Calculated properties

Crystal & Symmetry & Case & Theory & Remark & Result \\
\hline
zinc blende gallium(III) arsenide & F-43m & Se incorporated on the As sublattice, +1 charge state, 1 × 10²⁰ defects per cm³, excluding phonon scattering by free carriers & HSE06 (partly with r2SCAN force constants) + T-matrix and Boltzmann transport & the same calculation in r2SCAN missed its lab check on dopants that give free carriers; the defect's scattering is probably a little low & lattice thermal conductivity at 300 K (with only the defect's force-constant change) 41.3 W/(m K) \\
an O vacancy in a stack of monoclinic HfO2(010) between TiN(001) electrodes with 3.7 more O per nm² & - & 4.7 Å from the electrode's outer plane at interface 1, in the monoclinic HfO2, at a site bonded to 3 Hf, 9.4×10¹³ per cm² & r²SCAN & one site in one model & number of Bader electrons that the electrode gains from the defect 1.08; shortest distance across the vacancy, Hf-Hf 3.52 Å \\
bare Cu(111) & - & reaction RuCpEt(CO)2 → Ru(C5H5)Et(CO)* + CO* (RuCpEt(CO)2 = dicarbonyl(cyclopentadienyl)(ethyl)ruthenium), 0.88 nm² cell, gas at 10 Pa & transition-state theory on optB88-vdW//r2SCAN+rVV10 & r2SCAN+rVV10 missed its lab check on sticking probabilities & Arrhenius activation energy of the reaction from the adsorbed state (250 °C) 0.55 eV; log10 of the rate constant of the reaction from the adsorbed state in s⁻¹ (250 °C) 6.3; log10 of the reverse rate constant in s⁻¹ (250 °C) 8.4; log10 of the forward rate per site in s⁻¹, ignoring the reverse reaction (250 °C) 0.4 \\
defect complex of an oxygen vacancy and an added chlorine atom near the a-SiO2/a-InGaZnO4 heterointerface & - & in the amorphous InGaZnO4, 1.2 Å away from interface 2 & HSE & one site in one model & net spin moment (charge state 0) 1 μB; length of the Cl atom's shortest bond, to In (charge state 0) 2.598 Å; intrinsic atomic orbital (IAO) charge of the Cl atom (charge state 0) -0.26 e; largest Hirshfeld spin of one atom, on In (charge state 0) 0.40 μB \\
clean strained Si(001)-(2×1), ε_∥ = +1.5% & - & reaction Al (adatom) + Si (top layer) → Al (top layer) + Si (adatom) (an adatom's exchange into the top layer), surface supercell of 2.44 nm² & transition-state theory on RPBE//r2SCAN+rVV10 & not checked against measurements; a bare dimer is flat rather than buckled in some state; a higher saddle may lie on the way; its electronic state is in doubt; on this stretched face a flat dimer may be lower & log10 of the rate constant of crossing the barrier in s⁻¹ (400 °C) 4.1; log10 of the rate constant of crossing the barrier in s⁻¹ (600 °C) 6.1; log10 of the rate constant of crossing the barrier in s⁻¹ (800 °C) 7.4; log10 of the rate constant of crossing the barrier in s⁻¹ (1000 °C) 8.2 \\
Zn interstitial defect in hydrogenated amorphous silicon nitride with excess Si (SiN:H, 13 at.% H) & - & +2 charge state, Fermi level at the middle of the gap, averaged over supercells using the most stable site in each & DD-PBE0 on r2SCAN geometries & not checked against measurements; the glass is a bond-switching model; the glass settled further in some cells & solution energy (against a free Zn atom) 1.46 eV \\
Ta substituting for Al at the (101)[010] symmetric tilt grain boundary in θ-CuAl2 & - & 4.34 solute atoms per nm² & r2SCAN + Landauer transport & this method missed its lab check on pure metals' clean boundaries; a lower structure of the clean boundary exists; may not be converged & specific resistance added to the clean boundary's 0.75 fΩ m²; specific resistance 1.42 fΩ m²; mean electron reflection probability 58.1 %; Landauer conductance per area 0.4094 ×10¹⁵ S/m² \\
Au adatom on Au-terminated fluorite AuAl2(100) & - & lowest-energy termination, no surface reconstruction & r²SCAN & not checked against measurements; its lowest form is Al vacancy plus Al adatom plus Au adatom; this ideal face wouldn't be stable in equilibrium & Vineyard attempt frequency 0.43 THz; magnitude of the saddle's imaginary frequency 0.6 THz \\
P4mm BaTiO3(001) ferroelectric capacitor with SrO-terminated SrRuO3(001) top and bottom electrodes in short circuit & - & 17 cation planes thick, ending in TiO2, cubic perovskite SrRuO3 strained to fit the film, abrupt single-domain model, with Zr in place of all the outermost cations at its top interface & LDA on r2SCAN+rVV10 geometries & not checked against measurements & energy difference between the polarities (polarized up minus down) 0.04 J/m² \\
beta-silicon nitride & - & N vacancy defect adjacent to a Si antisite on the N site, charge +1, spin 1/2, on the N site with 3 Si at a mean 1.73 Å and the N site with 3 Si at a mean 1.74 Å, about C1 symmetry, nucleus: Si with 3 N at 1.73 to 1.74 Å, 3.02 Å from the atom with the most spin & PBEsol on HSE06 geometries & - & net spin on the atom (in its Voronoi cell) 0.188 electrons \\
non-crystalline InGaZnO4 formed by cooling at 270 kelvin per picosecond & - & O atom (bonded to 2 Ga and 1 Zn at 1.84 to 1.96 Å), quenched, defect-free, sample ID 2 & r2SCAN with semicore states & such values missed their lab check; a learned potential made the glass & quadrupole coupling C_Q of ¹⁷O 4.75 MHz \\
clean AlN(10-10) & - & band of the twist of NH2 bonded to Al and N (mixed with the rock of NH2 bonded to Al and N; one mode per cell) at the reacting site after the step N2H4(g) → N2H3* + H* (at two bonded surface atoms (bare Al and bare N)), simulation cell of 1.2 nm² & rev-vdW-DF2 & not checked against measurements; the product may have lower forms & infrared intensity (per cell, field normal to the surface) 0.0 km/mol \\
polar orthorhombic (Pca21) ZrO2 with Ce on 6.25% of the cation sites & - & epitaxially strained to the (111) plane of the polar phase at +3% biaxial strain, in its own lowest-energy orientation, single Zr30Ce2O64 SQS & r2SCAN+rVV10 & - & effective coordination number of Ce 6.6; mean bond length of Ce 2.278 Å; effective coordination number of Zr 6.4; mean bond length of Zr 2.153 Å; effective coordination number of O 3.2; mean bond length of O 2.160 Å \\
Pca21-phase HfO2 doped with 6.25% La and 6.25% Y (cation-site basis) and containing 3.12% compensating O vacancies (O-site basis) & - & cell relaxed to zero stress, single Hf28La2Y2O62 SQS, all units switched together through Pbcm, oxygen penetrating the cation planes & r2SCAN+rVV10 & - & volume per cation site (at the transition state) 33.62 Å³; calculated band gap (at the transition state) 4.0 eV \\
diamond cubic Si & Fd-3m & interstitial Hf, charge 0, spin 1, about C3v symmetry, nucleus: Si with 4 Si at 2.33 to 2.35 Å, 4.54 Å from the atom with the most spin, mean of 6 alike & DD-PBE0 on HSE06 geometries & the ground state is unsure; sensitive to the k-mesh & net spin on the atom (in its Voronoi cell) 0.010 electrons \\
As dangling bond (backed by one Al, one Ga and one In) near the interface of Al2O3 on As-terminated In0.5Ga0.5As(001) & - & 1.0 Å into the In0.5Ga0.5As from interface 2, the lower As-terminated (001) face of In0.5Ga0.5As against Al2O3, total charge 0, reaction: As-H + HF → As-F + H2 & RPBE & one path at one site in one model; an end point may not be fully relaxed; more than one step, with one saddle converged; not checked against measurements & reverse barrier 0.16 eV \\
interstitial H near the Ge(001)/GeO2 interface & - & 1.7 Å into the amorphous GeO2 from interface 1, bonded to 1 O at charge +1, bonded to 1 H at charge -1, Fermi level at the VBM of Ge, against H2 molecules & HISS & one site in one model; its rebonding leaves an atom further out short of a bond; the defect moves or rebonds away from this site; its depth differs with its charge; not checked against measurements & formation energy (charge -1) 1.17 eV \\
wurtzite-type AlN substituted with zinc on 12.5% of the cation sites and compensating nitrogen vacancies on 4.17% of the nitrogen sites & - & single-domain, fully relaxed Al42Zn6N46 supercell, one special quasi-random structure & r²SCAN & the same calculation in r2SCAN+rVV10 missed its lab check & piezoelectric constant d33 5.6 pm/V; piezoelectric constant d31 -2.3 pm/V; piezoelectric constant d15 -3.0 pm/V; piezoelectric constant d33,f of a clamped film (along c) 4.22 pm/V \\
m-hafnium dioxide & - & O vacancy defect adjacent to La incorporated on the Hf sublattice, at the O site with 3 Hf neighbors (average distance 2.08 Å), spin moment 0 μB in the +1 charge state and 1 μB in the 0 charge state & r²SCAN & the host also self-traps holes; such values missed their lab check & emission width at 0 K (hole capture at charge 0) 0.50 eV \\
reaction InOBr(g) → InO(g) + Br(g) & - & - & B2GP-PLYP-D3(BJ)//ωB97X-D3(BJ) & not checked against measurements & bond dissociation energy at 0 K 2.86 eV \\
alpha-quartz SiO2 & P3221 & P on Si's site next to a vacancy of O, net spin 0 μB at charge +3 and 1 μB at charge +2, in a metastable form at charge +2 & r²SCAN & it has rearranged away from the named sites; the pair isn't bound at some charges; an unsure charge correction; such energies were too low in their lab check & vertical emission energy if radiative (electron capture at charge +3) 2.10 eV; vertical photoionization energy (electron release from charge +2) 6.30 eV; vertical emission energy if radiative (hole capture at charge +2) 0.31 eV; vertical photoionization energy (hole release from charge +3) 4.50 eV \\
Rh(C2H4)Cl2 on the (111) surface of rhodium & - & - & rev-vdW-DF2 & - & shortest bond from adsorbate Rh to surface Rh 2.56 Å; shortest bond from adsorbate Cl to surface Rh 2.36 Å; Rh-C bond length within the adsorbate 2.19 Å; C-H bond length within the adsorbate 1.09 Å; C-C bond length within the adsorbate 1.40 Å; longest Rh-Cl bond length within the adsorbate 2.39 Å \\
gaseous Sn(tBu)(NMe2)2 & - & name: (tert-butyl)bis(dimethylamido)tin & binary-encounter-Bethe (BEB) theory on Hartree-Fock orbitals with an ωB97M-V threshold & not checked against measurements & total electron-impact ionization cross section at 50 eV 28.6 Å²; total electron-impact ionization cross section at 70 eV 30.2 Å²; total electron-impact ionization cross section at 100 eV 29.3 Å²; total electron-impact ionization cross section at 200 eV 23.0 Å²; total electron-impact ionization cross section at 500 eV 13.4 Å²; total electron-impact ionization cross section at 1000 eV 8.08 Å² \\
S-substitutional Al in freestanding ML 1T-SnS2 & - & - & HSE & the same atoms are lower as another defect; a lower bound, as the guest's own compounds aren't counted; not checked against measurements & formation energy when neutral (Sn-rich, with Al from fcc Al) 2.51 eV; formation energy when neutral (S-rich, with Al from fcc Al) 3.19 eV \\